DFT results

Formula & System & Theory & Remark & Result \\
\hline
antipolar orthorhombic (Pbca) HfO2 with Zr on 75% of the cation sites, with the dopants filling adjacent cation planes in turn, normal to the polar phase's c axis & Zr$_{24}$Hf$_{8}$O$_{64}$ supercell, zero stress & LDA & not checked against measurements & ΔE relative to the polar Pca2_1 phase -14.5 meV per formula unit \\
scandium replacing gallium paired with a vacancy of nitrogen at the 180-degree domain wall on (21$\bar{3}$0) in wurtzite GaN & IDB*, kink density 1 per 2.5 cells, wall displacement via kink migration, defect charge state q = +1, located at (0.333, 0.667, 0) and (0.333, 0.667, -0.5) in the non-polar reference (parent) cell, wall coverage one per 87 Å² & LDA on r²SCAN+rVV10 geometries & not checked against measurements & activation energy for motion of an equal area of pristine domain wall 1.146 eV \\
Si–N hydrolysis (cluster: Si(OH)$_{3}$-N(CH$_{3}$)$_{2}$, model for: SiCN, reagent and solvent: water) & microsolvated by 3 additional waters, in pure water, associative channel & PBE0-D3(BJ)/SMD//B3LYP-D4 & this method missed its lab check & G(reactant complex) − G(separated reactants) at 25 °C -4.5 kJ/mol; Gibbs activation energy ΔG‡ of TS1 measured from the separate reactants (2 H transfers with formation of the Si-O bond, 25 °C) 47.3 kJ/mol; G(adduct intermediate) − G(separated reactants) at 25 °C -12.7 kJ/mol; Gibbs energy of the Si–N cleavage/H-transfer transition state TS2 at 25 °C relative to the reactants at infinite separation 1.5 kJ/mol; relative Gibbs energy of the post-reaction complex (25 °C, separated reactants as zero) -57.8 kJ/mol \\
bare (0001) surface of α-Al$_{2}$O$_{3}$ & Cl atom (in Cl4Nb; bonded to Nb; one of 2 alike) of reacted NbCl5 (split into Cl4Nb (on Al and O) and Cl (on Al)), θ = 0.73 nm⁻² & r²SCAN ΔSCF on r²SCAN+rVV10 geometries & its lab check passed, but had no case like this; other products may be lower & Cl 2p3/2 binding energy (referenced to the vacuum level of the adsorbate-free surface, calibrated to one measured line) 203.58 eV \\
gas-phase reaction AlH2Cl → AlH2 + Cl & - & optB88-vdW//PBE0-D3(BJ) & not checked against measurements & enthalpy change for the reaction at 298 K 483.5 kJ/mol \\
O⁻ formation from gaseous NbO(NH$_{2}$) by electron-induced ion-pair dissociation, leaving Nb(NH$_{2}$)⁺ & - & ωB97M-V//ωB97X-D3(BJ) & not checked against measurements; unsure, as CCSD(T) disagrees & thermochemical threshold at 0 K 12.18 eV \\
loss of one H atom from adsorbed HCOOH to the Co(0001) surface, leaving COOH* and H* & - & RPBE//rev-vdW-DF2 & not checked against measurements & Δ$_{r}$E for separately adsorbed species -0.12 eV \\
N on S's site beside N on S's site across the layer in free-standing monolayer 2H-WS2 & - & HSE06 & a lower bound, as the guest's own compounds aren't counted; not checked against measurements & neutral defect formation energy (W-rich, N from N$_{2}$ gas) 1.11 eV; neutral defect formation energy (S-rich, N from N$_{2}$ gas) 3.85 eV \\
gas-phase ligand-exchange reaction RuOF$_{4}$ + Si$_{2}$H$_{6}$ → RuH(O)F$_{3}$ + SiH$_{3}$SiH$_{2}$F & - & ωB97X-D3(BJ) & - & r(Ru–F) of the reacting bond in the first reactant 1.83 Å; MBO(Ru–F) for the reacting bond in the first reactant 0.83; Hirshfeld partial charge on the Ru atom of the first reactant 1.00 e; separation between the Si and H atoms of the second reactant's reacting bond 1.49 Å; Mayer bond order (MBO) of the reactive Si–H bond in the second reactant 0.95; partial atomic charge (Hirshfeld) on the reacting silicon of the second reactant 0.2 e \\
the gas-phase dissociation BCl(OH)⁺ → B(OH) + Cl⁺ & - & ωB97M-V//ωB97X-D3(BJ) & not checked against measurements & ΔE of dissociation at 0 K 9.08 eV \\
H2O2 adsorbed on 4H-SiC(0001), with one OH on each top Si atom & coverage 1.02 per nm², intact & RPBE-D3//r²SCAN+rVV10 & not checked against measurements; an idealized termination & E$_{ad}$ (negative values indicate attraction to the surface) -0.40 eV \\
an O dangling bond (backed by two Hf) with added H near the interface of amorphous HfO2 on monolayer WSe2 & 1.2 Å into the amorphous HfO2 from interface 2 & r²SCAN+rVV10 & one site in one model; this method missed its lab check & O–H bond length in charge state 0 0.998 Å; harmonic O-H bond-stretching frequency, q = 0 3046 cm^-1; O-H stretch wavenumber with anharmonic correction, charge 0 2602 cm^-1; harmonic O–deuterium stretch wavenumber, q = 0 2218 cm^-1; anharmonically corrected O-D stretch wavenumber for charge state 0 1992 cm^-1 \\